Crystal; Symmetry; Case; Method; Remark; Result; measured
TlAsF6; No. 148; ε_biax = +3% in the (11-20) plane; GW (G0W0@PBEsol); -; computed smallest valence-to-conduction band gap at the same k-point 8.980 eV; -
LuBaTe2; No. 166; -; PBEsol; -; Debye temperature ΘD from the average sound velocity 197.9 K; -
SnFe4Y2Si3; No. 38; -; HSE06; -; magnetic moment 1.1 μB per atom; -
Hg2Mg2S3Te; No. 65; -; MS-PBEl; -; density of states within about 0.2 eV of the Fermi energy 0.189 states/eV per atom; -
Zn5CdS4Se2; No. 156; -; PET-OMat-S (machine-learned potential); -; "elastic stiffness c44 23.61 GPa; polycrystalline Poisson's ratio ν (Hill average) 0.303; speed of sound (longitudinal, polycrystalline) 4.645 km/s; transverse sound velocity vt of the polycrystalline aggregate 2.471 km/s; Debye temperature ΘD from the average sound velocity 292.2 K"; -
NaKCs2OI2; No. 71; ε_biax = +2.4% in the (001) plane; r2SCAN; -; "orientationally averaged electronic relative permittivity εr,∞ 2.918; directionally averaged long-wavelength refractive index 1.708"; -
VHf2; No. 129; -; r2SCAN; -; "density of states within about 0.4 eV of the Fermi energy 1.185 states/eV per atom; max. Γ phonon freq. (computed cell) 274.2 cm⁻¹"; -
TbNaO2; No. 141; ε_biax = +0.5% in the (001) plane; PBEsol; -; (001) out-of-plane strain -0.596 %; -
VAl3O4Cl4; No. 42; -; rev-vdW-DF2+U; doubtful; directionally averaged hole effective mass (harmonic mean) 2.560 mₑ; -
Al3PdRu2; No. 65; -; HSE06; -; computed band gap 0.0 eV; -
GaRuY; No. 187; -; LDA; -; E_form -0.5 eV atom⁻¹; -
InGaSc3N5; No. 44; -; PBEsol; -; E_form -1.2 eV atom⁻¹; -
Sc2AlN3; I4/mmm; +2% biaxial strain in the (001) plane; r2SCAN; -; mean atomic volume 11 A^3/atom; -
InZnAgPd; No. 216; -; PBEsol; -; mean atomic volume 16 A^3/atom; -
In3ZrHf2Mg6; No. 12; under 8 GPa; HSE06; -; density of states within about 0.4 eV of the Fermi energy 0.332 states/eV per atom; -
Ca3MgO4; No. 215; lattice fixed to that of MgCd3O4; r2SCAN; -; lowest optical phonon frequency at Γ (imaginary shown as negative) 146.9 cm⁻¹; -
Mg5ZnTe6; P-31m; -1% uniaxial strain along [0001]; PBEsol; without LO-TO splitting; ω_max(Γ) 295 cm⁻¹; -
Al4CuRh; No. 156; -; r2SCAN; -; out-of-plane (c-axis) ρλ product 9.978 10⁻¹⁶ Ω m²; -
Hf2WS3Se3; P3m1; -; r²SCAN+rVV10; -; mean atomic volume 22 A^3/atom; -
K3BrCl2F6; No. 12; -; PBEsol; -; E_form -1.8 eV atom⁻¹; -
Gd3CoSn; Pm-3m; -; PBEsol; -; "density of states within about 0.2 eV of the Fermi energy 0.908 states/eV per atom; spin polarization near the Fermi level 9.95 %; arithmetic mean of the Voigt and Reuss shear moduli 29.98 GPa; Young's modulus E in the Hill approximation 76.29 GPa; elastic stiffness c11 95.57 GPa; elastic stiffness c12 35.99 GPa"; -
WPt2Cu; Pmmm; -; r²SCAN+D3(BJ)-ATM; -; "density of states within about 0.2 eV of the Fermi energy 0.620 states/eV per atom; avg. Fermi velocity vF 5.153 10⁵ m/s"; -
CsHgBiBr3Cl3; P1; -; AM05; -; E_form -1.2 eV atom⁻¹; -
tetragonal MoB; -; -; LDA; -; computed band gap 0.0 eV; band gap = 0 eV (α, metallic, no gap)
In4AuCuSc6; No. 139; ε_biax = +3% in the (001) plane, all other strains zero; r²SCAN+D3(BJ)-ATM; -; "density of states within about 0.4 eV of the Fermi energy 0.727 states/eV per atom; ΔE vs. the undeformed cell 18.62 meV/atom; mean in-plane stress (negative in compression) 4.570 GPa"; -
GaAsO4; No. 65; -; PBEsol; without LO-TO splitting; ω_max(Γ) 801 cm⁻¹; -
alpha-KrF2; I4/mmm; at 8 GPa; HSE06+D3; without LO-TO splitting; ω_max(Γ) 553 cm⁻¹; -
La2Rh; R-3m; -; MS2; -; "density of states within about 0.2 eV of the Fermi energy 1.076 states/eV per atom; avg. Fermi velocity vF 3.377 10⁵ m/s"; -
Ba2PI; No. 160; -; HSE06; -; computed smallest valence-to-conduction band gap at the same k-point 2.150 eV; -
kesterite-type ZnCu2GeTe4; -; ε_biax = -1.5% in the (001) plane; HSE06; -; "computed smallest valence-to-conduction band gap at the same k-point 0.843 eV; ΔE vs. the undeformed cell 2.766 meV/atom; mean in-plane stress (negative in compression) -1.089 GPa"; -
MgCsP; No. 129; -; r2SCAN; -; "lattice constant a 4.513 angstrom; c-axis lattice parameter 8.620 angstrom; density 3.560 g/cc; mean NN distance 2.960 angstrom"; -
PdAu; C2/m; -; PBEsol; without LO-TO splitting; ω_max(Γ) 200 cm⁻¹; -